Calculated properties

[BEEF-vdW] CdZn₂O₃ in No. 9, (010) slab, d_slab = 10.1 Å (remark: doubtful: it includes the strain energy of another functional's geometry): surface energy γ = 0.91 J/m²
[r2SCAN] MgCN2 in R-3m, Pd substituting for Mg, 1 in 16: theoretical widest gap in the density of states around EF = 2.123 eV, theoretical gap between the highest occupied and lowest unoccupied levels = 1.314 eV
[r2SCAN-L] SiTe in R-3m, sheet, 2 layers: DOS within ~0.2 eV of EF = 0.132 states/eV per atom
[vdW-DF2] Ruddlesden-Popper Sr₃Fe₂O₆ in No. 139, Mn replacing Fe (Mn_{Fe}), substituted fraction x = 1/8 (remark: not the ground state; doubtful: it includes the strain energy of another functional's geometry): substitution energy = -1.07 eV
[r2SCAN] CoC₁₄N₂H₁₈O₅ in No. 6 (remark: doubtful: the run may have ended in a false, metastable or unconverged electronic or spin state): theoretical widest gap in the density of states around EF = 1.458 eV, theoretical gap between the highest occupied and lowest unoccupied levels = 1.458 eV
[vdW-DF-C09] TaRu₅Si₄ in No. 123, (110) slab, d_slab = 8.2 Å: DOS within ~0.2 eV of EF = 0.477 states/eV per atom
[PET-MAD-S 1.6 (machine-learned potential)] Mg₄Pd₃ in No. 148, neutral vacancy on the Pd sublattice (V_{Pd}), Mg-rich limit, 28-atom supercell: ΔEf = 0.24 eV
[HISS] ScCoC2 in P4/nmm, (100) surface, 5.0 Å film: theoretical band gap Eg = 0.00 eV
[PBEsol] SrScSn, (100) thin film, ca. 7 Å thick, in the ordered crystal's own setting, outermost Sc sites occupied by Mn: net spin moment = 0.89 μ_B/atom
[r2SCAN] Tl₂BiAsTe₄ in No. 10: a-axis lattice constant = 7.671 angstrom, lattice constant b = 4.412 angstrom, lattice constant c = 8.324 angstrom
[PBEsol] Ba₄SbI₅ in No. 12 (remark: doubtful): average high-frequency dielectric constant = 4.582, long-wavelength refractive index n∞ averaged over polarisation directions = 2.140
[r2SCAN] MnAuZn₂ in No. 119: theoretical band gap Eg = 0.00 eV
[PET-OMat-S (machine-learned potential)] Co₄PdNi₃ in No. 12: Voigt–Reuss–Hill shear modulus = 88.87 GPa, Hill Young's modulus EH = 229.4 GPa, VRH Poisson's ratio = 0.291, longitudinal wave velocity of the polycrystalline aggregate = 5.666 km s⁻¹, transverse sound velocity vt of the polycrystalline aggregate = 3.078 km s⁻¹, θD from elastic constants = 453.4 K
[vdW-DF-C09] Zr4CoGa in P4/mcc, (101) surface, 4.1 Å film: work function Φ = 3.19 eV
[r2SCAN] CoRu2PtNi3 in Imm2: volume per atom = 12.3 Å³ per atom
[WC] scheelite-type SrMoO4 in I41/a, Ta substituting for Mo, 1 in 4: theoretical widest gap in the density of states around EF = 3.570 eV, theoretical gap between the highest occupied and lowest unoccupied levels = 0.000 eV
[r2SCAN] Pd4PtAg3 in Pm: DOS within ~0.4 eV of EF = 0.798 states/eV per atom, Pt₅Ag₃–Pd₅Ag₃ mixing energy (Amm2 endmembers as reference) = -3.780 meV per atom
[HSE06] CaMnFeGe₂ in No. 119, (100) slab, d_slab = 3.9 Å: net spin moment = 1.19 μ_B/atom
[WC] LiCaSn in No. 187, (112̄0) slab, d_slab = 4.9 Å (remark: doubtful): work function Φ = 2.50 eV
[r2SCAN] Ni2CuAl2 in P3m1, (11-20) surface, 5.9 Å film: DOS within ~0.2 eV of EF = 0.548 states/eV per atom
[r2SCAN+SOC] NbPt3 in I4/mmm, Pd substituting for Pt (site 1 of 2), 3.7% Pd: DOS within ~0.4 eV of EF = 0.520 states/eV per atom
[r2SCAN] PuCu₂Si₂ in No. 139, (100) slab, d_slab = 5.9 Å (remark: not the ground state): work function Φ = 4.03 eV
[PBEsol] Zr4AlAs in P4/mcc: DOS within ~0.4 eV of EF = 0.658 states/eV per atom
[HSE06] SnSi7Ge8 in Pmm2, neutral Si-on-Ge antisite (site 3 of 6), 32-atom cell, from the pure elements (remark: doubtful: it includes the strain energy of another functional's geometry): ΔEf = 0.02 eV
[HSE06] YNi₂Cu₄, (101) thin film, ~8 Å thick, indexed on the ordered crystal's axes: work function Φ = 4.43 eV
[r2SCAN] La₃Au₃Al₄Ga₂ in No. 8: Ga–neighbour distance averaged over the 10 closest atoms = 2.978 angstrom, Al–neighbour distance averaged over the 10 closest atoms = 2.965 angstrom
[r2SCAN] V₈Mo₃WNi₄ in No. 139: DOS within ~0.4 eV of EF = 1.163 states/eV per atom
[r2SCAN+D3(BJ)] PdNb2S6 in C2/m, Cl substituting for S (site 1 of 3), 8.33% Cl: DOS within ~0.4 eV of EF = 0.211 states/eV per atom
[PBEsol] wurtzite BeO in P63mc, In substituting for Be, 1 in 18 (remark: doubtful: the run may have ended in a false, metastable or unconverged electronic or spin state): net μ_spin per cell = 0.500 Bohr magnetons, maximum local spin moment = 0.131 Bohr magnetons
[LDA] Rh, (0001) thin film, thickness ~13 Å, Ni replacing the outermost Rh atoms: theoretical band gap Eg = 0.00 eV
[v2-sregTM] BaMg₅Pt₂ in No. 71, (010) slab, d_slab = 8.2 Å: work function Φ = 3.30 eV
[PBEsol] MoPAs in C2/m, neutral As vacancy, 36-atom cell, from the pure elements: ΔEf = 2.21 eV